Simulation summary

YLaO₃ (No. 10) was studied in PBE0@PBE, where its calculated band gap equals 6.21 eV.